Ge3 S2 Se1 (P2/m) by PET-OMat-S (machine-learned potential) -> bulk modulus 61 GPa
Co1 Cu1 (P-3m1) by MEAM (force field) -> bulk modulus 178 GPa